Calculated properties

When Cu3AgIn2 in No. 1 is calculated with DFT-PBEsol, the average DOS within approximately ±0.4 eV of the Fermi level is 0.218 states/eV per atom and the max. Γ phonon freq. (computed cell) is 293.7 cm^-1. We ran DFT (r2SCAN) on LaScNi2Ga2 in No. 12 and found that its average DOS within approximately ±0.4 eV of the Fermi level is 0.762 states/eV per atom. When Sc2ZrTiIn2 in No. 164 is calculated with DFT-PBEsol, the average DOS within approximately ±0.4 eV of the Fermi level is 1.056 states/eV per atom, the spin polarisation of the electronic states near the Fermi level is 7.78 %, the max. Γ phonon freq. (computed cell) is 234.1 cm^-1, the highest spin moment of any atom is 1.257 Bohr magnetons and the energy relative to the composition-weighted average of ScZrIn and ScTiIn in their P63/mmc forms is -1.887 meV/atom. When titanium aluminide in No. 51 is calculated with hybrid DFT (HSE06), the average DOS within approximately ±0.4 eV of the Fermi level is 0.604 states/eV per atom. We ran DFT (r2SCAN) on ordered ScTe1.75Se0.25 in No. 8 and found that its average DOS within approximately ±0.4 eV of the Fermi level is 0.324 states/eV per atom, its shear modulus (VRH average) is 26.50 GPa, its polycrystalline Young's modulus (Hill) is 68.32 GPa, its max. Γ phonon freq. (computed cell) is 238.0 cm^-1, its energy relative to the composition-weighted average of ScTe2 and ScSe2 in their Immm forms is 15.22 meV/atom and its polycrystalline Poisson's ratio ν (Hill average) is 0.289. When HfZr2BC in No. 15 is calculated with DFT-PBEsol (remark: doubtful: it relaxed to a cell whose proportions differ from the given one's by over 8%), the average DOS within approximately ±0.4 eV of the Fermi level is 0.547 states/eV per atom, the shear modulus (VRH average) is 98.62 GPa, the polycrystalline Young's modulus (Hill) is 244.1 GPa, the max. Γ phonon freq. (computed cell) is 600.1 cm^-1, the energy relative to the composition-weighted average of HfZr2C2 and HfZr2B2 in their Immm forms is -0.315 meV/atom and the polycrystalline Poisson's ratio ν (Hill average) is 0.237. When Ca2Zn3CdGa2Al2 in C2 is calculated with DFT (LDA), the average DOS within approximately ±0.4 eV of the Fermi level is 0.338 states/eV per atom. We ran r2SCAN+SOC on PtPb in No. 194 and found that its average DOS within approximately ±0.4 eV of the Fermi level is 0.467 states/eV per atom. When MnFeIn2 in No. 123 is calculated with DFT (r2SCAN), the average DOS within approximately ±0.4 eV of the Fermi level is 0.460 states/eV per atom, the spin polarisation of the electronic states near the Fermi level is -28.43 %, the max. Γ phonon freq. (computed cell) is 230.0 cm^-1 and the highest spin moment of any atom is 3.833 Bohr magnetons. We ran AM05 on Mg2InHf3Ir6 in No. 71 and found that its average DOS within approximately ±0.4 eV of the Fermi level is 0.273 states/eV per atom. We ran WC on Mn3B4 in No. 71 and found that its average DOS within approximately ±0.4 eV of the Fermi level is 0.587 states/eV per atom, its spin polarisation of the electronic states near the Fermi level is 16.60 % and its highest spin moment of any atom is 1.844 Bohr magnetons. In experiments on Mn3B4 (Immm), the ordered moment is 0.44 μB (orthorhombic, for Mn, 4.2 K, Mn II site). We ran DFT-PBEsol on Sc3CoNiPt in No. 139 and found that its average DOS within approximately ±0.4 eV of the Fermi level is 0.628 states/eV per atom, its spin polarisation of the electronic states near the Fermi level is 1.45 %, its max. Γ phonon freq. (computed cell) is 291.9 cm^-1, its highest spin moment of any atom is 0.587 Bohr magnetons and its energy relative to the composition-weighted average of Sc3CoNi2 and Sc3CoPt2 in their P4/mmm forms is -10.73 meV/atom. We ran optB86b-vdW on Au3Sn6BiSb2 in No. 12 (+1.5% uniaxial strain along [001], other dimensions held) and found that its average DOS within approximately ±0.4 eV of the Fermi level is 0.484 states/eV per atom. We ran hybrid DFT (HSE06) on LaRuGeSi2 in No. 42 and found that its average DOS within approximately ±0.4 eV of the Fermi level is 0.298 states/eV per atom. We ran hybrid DFT (HSE06) on YZrZnCd in No. 139 and found that its average DOS within approximately ±0.4 eV of the Fermi level is 0.592 states/eV per atom, its shear modulus (VRH average) is 35.45 GPa, its polycrystalline Young's modulus (Hill) is 92.54 GPa, its max. Γ phonon freq. (computed cell) is 188.4 cm^-1, its energy relative to the composition-weighted average of YZrZn2 and YZrCd2 in their P4/mmm forms is 25.23 meV/atom and its polycrystalline Poisson's ratio ν (Hill average) is 0.305. When Tl6Si5 in No. 167 is calculated with HLE17, the average DOS within approximately ±0.4 eV of the Fermi level is 0.318 states/eV per atom. We ran DFT (LDA) on PdAl2 in Fm-3m and found that its average DOS within approximately ±0.4 eV of the Fermi level is 0.399 states/eV per atom. When SnPbC2Si8 in No. 1 is calculated with DFT-PBEsol, the average DOS within approximately ±0.4 eV of the Fermi level is 0.176 states/eV per atom and the max. Γ phonon freq. (computed cell) is 785.1 cm^-1. We ran rev-vdW-DF2 on ZrTi in P-6m2 (3 + 3 superlattice) and found that its average DOS within approximately ±0.4 eV of the Fermi level is 1.309 states/eV per atom. We ran v2-sregTM on Ti2CoAl2 in No. 2 and found that its average DOS within approximately ±0.4 eV of the Fermi level is 0.902 states/eV per atom. We ran r2SCAN-L on Ti3NiPd2Ge3 in No. 38 and found that its average DOS within approximately ±0.4 eV of the Fermi level is 0.660 states/eV per atom and its energy relative to the composition-weighted average of TiPdGe and TiNiGe in their P-62m forms is 2.610 meV/atom. When VMo3Cu4Al4 in No. 107 (at 4 GPa) is calculated with r2SCAN+SOC, the average DOS within approximately ±0.4 eV of the Fermi level is 0.442 states/eV per atom. When ordered W0.5Mo0.5Ge2 in No. 123 is calculated with DFT (LDA), the average DOS within approximately ±0.4 eV of the Fermi level is 0.269 states/eV per atom. We ran hybrid DFT (HSE06) on Si6C4SnGe in No. 8 and found that its average DOS within approximately ±0.4 eV of the Fermi level is 0.070 states/eV per atom and its energy relative to the composition-weighted average of Si3C2Sn and Si3C2Ge in their P3m1 forms is 2.389 meV/atom. We ran r2SCAN+rVV10 on Nb2Ru in No. 69 and found that its average DOS within approximately ±0.4 eV of the Fermi level is 0.843 states/eV per atom. When ZrV2N3 in No. 155 (on the lattice of ZrNb2N3) is calculated with DFT-PBEsol, the average DOS within approximately ±0.4 eV of the Fermi level is 0.519 states/eV per atom, the spin polarisation of the electronic states near the Fermi level is -6.88 % and the highest spin moment of any atom is 0.901 Bohr magnetons. We ran DFT (r2SCAN) on Mo2RuIr5Al4 in No. 139 (-1.6% uniaxial strain along [100]) and found that its average DOS within approximately ±0.4 eV of the Fermi level is 0.290 states/eV per atom, its strain energy is 4.160 meV/atom and its applied uniaxial stress (σ > 0 for tension) is -6.000 GPa. We ran MS-B86bl on MgHfAsP in No. 10 and found that its average DOS within approximately ±0.4 eV of the Fermi level is 0.167 states/eV per atom and its energy relative to the composition-weighted average of MgHfAs2 and MgHfP2 in their R-3m forms is 10.74 meV/atom. When MgY2Al in No. 71 is calculated with hybrid DFT (HSE06), the average DOS within approximately ±0.4 eV of the Fermi level is 0.465 states/eV per atom. We ran hybrid DFT (HSE06) on Cu10InSn in No. 12 (-0.8% biaxial strain in the (010) plane) and found that its average DOS within approximately ±0.4 eV of the Fermi level is 0.215 states/eV per atom, its strain energy is 0.773 meV/atom and its average in-plane normal stress (+ tensile, − compressive) is -0.977 GPa. When vanadium nitride in No. 139 (on the lattice of FeN) is calculated with DFT (LDA), the average DOS within approximately ±0.4 eV of the Fermi level is 0.705 states/eV per atom and the max. Γ phonon freq. (computed cell) is 636.6 cm^-1. When TiV5 in No. 10 is calculated with DFT-PBEsol, the average DOS within approximately ±0.4 eV of the Fermi level is 1.635 states/eV per atom.